Calculated properties

r²SCAN+rVV10 predicts that Au4 Ni3 (No. 139) has a DOS near E_F (about ±0.4 eV) of 0.858 states/eV per atom, a spin polarisation in the vicinity of the Fermi level of -56.72 % and a maximum spin magnetic moment on a single atom of 0.744 μB.